Calculated properties

With HISS, we obtain for a (100)-oriented surface of MgAg2GeSe4 (I-4) (d_slab = 8.9 Å) an ionization potential of 6.76 eV.
With GW (G0W0@r2SCAN), we obtain for a neutral Hg self-interstitial (Hg_i) in ordered Mg0.4Hg0.2Zn0.4Te (Imm2) (supercell of 30 atoms) a theoretical max. energy gap near EF of 1.679 eV and a theoretical energy gap between occupied and unoccupied states of 1.679 eV.
With SOGGA, we obtain for NpAsS (P4/nmm) (remark: doubtful: it includes the strain energy of another functional's geometry) a formation enthalpy of -1.02 eV atom⁻¹.
With WC, we obtain for a Zr dopant on a Hf site (Zr_Hf) in HfNi2Si2 (P4/nmm) (1/8 substitution) (remark: doubtful: it includes the strain energy of another functional's geometry) a substitution energy E_sub of -0.31 eV.
With HSE06 hybrid DFT, we obtain for a (10-10)-oriented surface of 2H-AgAlO2 (d_slab = 5.0 Å) a conduction band minimum below the vacuum level of 3.26 eV.
With r2SCAN+D3(BJ), we obtain for a sheet of GeSbTe3 (R-3) (2 layers) a conduction band minimum below the vacuum level of 4.19 eV.
Calculations on a (100) film of TaIr2Ga (about 8 Å thick ({110} on the underlying tetragonal axes), with Cd for the outermost Ga) with DFT (PBEsol) yield a theoretical electronic band gap of 0.00 eV.
With r2SCAN meta-GGA, we obtain for a film with its surfaces parallel to the (110) planes of Nb4Mo (film thickness ~10 Å, {310}-oriented with respect to the parent cubic axes, W in place of the outermost Nb) a work function φ of 4.08 eV.
Calculations on NiCu2Sn4 (R-3m) with HSE12s yield an average DOS within approximately ±0.4 eV of the Fermi level of 0.316 states/eV per atom.
Calculations on a (11-20)-oriented surface of ordered Sc0.5Al0.5N (P3m1) (d_slab = 5.0 Å) with optB88-vdW yield a conduction band minimum below the vacuum level of 2.40 eV.
With mTASK, we obtain for a free-standing 2D crystal of ordered Hf0.75Zr0.25S0.5Se1.5 (Pm) (1L) a conduction band minimum below the vacuum level of 4.53 eV.
Calculations on CoNiCu3 (I4mm) with DFT (PBEsol) yield an average DOS within approximately ±0.2 eV of the Fermi level of 0.616 states/eV per atom, a spin polarization near EF of -45.13 %, a GH of 80.26 GPa, a VRH Young's modulus of 211.2 GPa, a single-crystal elastic constant C11 of 333.1 GPa and a single-crystal elastic constant C12 of 87.66 GPa.
With r2SCAN meta-GGA, we obtain for InSn (I41/amd) a theoretical electronic band gap of 0.00 eV. Experiment gives InSn (phase not stated) a band gap of 0 eV (a metal, no gap).
With HLE16, we obtain for In5Al2NP6 (Cm) (remark: doubtful) a relative permittivity εr (electronic contribution, averaged over directions) of 8.191 and a n_avg (long-wavelength limit, mean over directions) of 2.862.
With r2SCAN+D3(BJ), we obtain for a neutral Nb vacancy (site 4 of 4) in Nb4MoS10 (R3m) (45-atom cell) a mean outward displacement of first-shell atoms from the defect site of -0.105 angstrom and a largest displacement of a host atom of 1.174 angstrom.
With r2SCAN+rVV10, we obtain for a (110)-oriented surface of CsMoO3 (P21/m) (d_slab = 8.0 Å) a largest atomic spin magnetic moment of 0.946 μB.
With r2SCAN meta-GGA, we obtain for FeIr2Ni8 (C2/m) (remark: doubtful) a GH of 108.1 GPa, a VRH Young's modulus of 281.2 GPa, a Poisson's ratio (Voigt–Reuss–Hill average) of 0.301, a longitudinal sound velocity vl (polycrystalline) of 5.623 km s⁻¹, a polycrystalline transverse sound velocity of 3.002 km s⁻¹ and a ΘD (elastic) of 443.0 K.
With r2SCAN+D3(BJ)-ATM, we obtain for a Sn dopant on a Si site (Sn_Si) in A15 Mo3Si (1/8 substitution) an average DOS within approximately ±0.4 eV of the Fermi level of 0.468 states/eV per atom.
Calculations on a (001)-oriented surface of BaTeSe2 (C2/c) (d_slab = 3.6 Å) with DFT (PBEsol) yield a mean NN distance of 2.713 angstrom, a vertical distance between the film's topmost and bottommost nuclei of 2.628 angstrom and a min. internuclear distance of 2.545 angstrom.
Calculations on a Sc dopant on a Sn site (Sc_Sn) in kesterite-type Cu2ZnSnSe4 (1/5 substitution) with DFT (PBEsol) yield a substitution energy E_sub of -2.30 eV.
Calculations on CsNa2TaS4 (I-42m) with DFT (PBEsol) yield an a of 7.220 angstrom, a c-axis length of 8.816 angstrom, a ρ_calc of 3.527 g/cm3, a mean NN distance of 2.558 angstrom and a mean nearest-neighbor distance dNN(S) of 2.276 angstrom.
With DFT (PBEsol), we obtain for a neutral As vacancy (site 1 of 2) in Sc6SbAs3S2 (P-1) (36-atom cell) an average DOS within approximately ±0.4 eV of the Fermi level of 0.381 states/eV per atom.
Calculations on MgIn5O8 (F-43m) with AM05 (remark: doubtful: it includes the strain energy of another functional's geometry) yield a formation enthalpy of -1.66 eV atom⁻¹.
With PET-OMat-S (machine-learned potential), we obtain for Ta4CoRu7Al4 (P-43m) a compression modulus of 226 GPa.
Calculations on a (110)-oriented surface of Mn2Ag2AsS6 (C2/m) (d_slab = 10.1 Å) with HSE06 hybrid DFT (remark: not the ground state) yield a magnetic moment of 0.64 μB/atom.
Calculations on a (100)-oriented surface of LaAg2Si2 (I4/mmm) (d_slab = 4.3 Å) with DFT-LDA yield an average DOS within approximately ±0.2 eV of the Fermi level of 0.405 states/eV per atom.
With HSEsol, we obtain for the (110) surface of ThRhSb (F-43m) (7.0 Å film) a theoretical electronic band gap of 0.27 eV.
With HLE17, we obtain for a (001)-oriented surface of MoIr2 (I41/amd) (d_slab = 5.8 Å) an average DOS within approximately ±0.2 eV of the Fermi level of 1.599 states/eV per atom.
Calculations on InAl3P2Sb2 (R3m) with PBEsol+D3 yield a CBM effective mass of 0.11 m_e.
With DFT (PBEsol), we obtain for a Sc dopant on an Y site (Sc_Y) in LaY2Ir7Cu2 (C2/m) (1/6 substitution) an average DOS within approximately ±0.4 eV of the Fermi level of 0.724 states/eV per atom.
With HSE06 hybrid DFT, we obtain for the (100) surface of Ti2WCu4Al (P21/m) (11.6 Å film) an average DOS within approximately ±0.2 eV of the Fermi level of 0.508 states/eV per atom.
With r2SCAN meta-GGA, we obtain for a Hf dopant on a Ta site (Hf_Ta) (12-fold site) in Ta7Cu6 (R-3m) (1/28 substitution) an a of 4.966 angstrom, a c-axis length of 27.30 angstrom, a ⟨dNN⟩ (dopant site, 12-fold coordination) of 2.766 angstrom and a change in average atomic volume of 0.363 %.